{"formula": "monoclinic HfO2", "sg": "No. 14", "case": "pair made of a Nb-for-Hf substitution and a Lu-for-Hf substitution (Nb_Hf–Lu_Hf), q = -1, S = 1/2, approximately C1 symmetry", "xc": "HSE06", "total spin population on the Hf atoms [electrons]": 0.04, "total spin population on the Lu atoms [electrons]": 0.00, "total spin population on the Nb atoms [electrons]": 0.77, "total spin population on the O atoms [electrons]": 0.19}
{"formula": "HfZrO4", "sg": "Pc", "case": "La on Zr's site next to Sc on Hf's site, polar orthorhombic phase, Hf and Zr in alternate (001) planes, charge -1, spin 1/2, about C1 symmetry", "xc": "r2SCAN on HSE06 geometries", "remark": "this charge is never the stable one", "total spin population on the Hf atoms [electrons]": 0.01, "total spin population on the La atoms [electrons]": 0.03, "total spin population on the O atoms [electrons]": 0.99, "total spin population on the Sc atoms [electrons]": -0.01, "total spin population on the Zr atoms [electrons]": -0.02}
{"formula": "cubic Y2O3", "sg": "Ia-3", "case": "Hf on Y's site next to Zr on Y's site, charge +1, spin 1/2, on the Y site with 6 O at a mean 2.28 Å and the Y site with 6 O at a mean 2.28 Å, about C1 symmetry", "xc": "r2SCAN on HSE06 geometries", "total spin population on the Hf atoms [electrons]": 0.01, "total spin population on the O atoms [electrons]": 0.39, "total spin population on the Y atoms [electrons]": 0.31, "total spin population on the Zr atoms [electrons]": 0.29}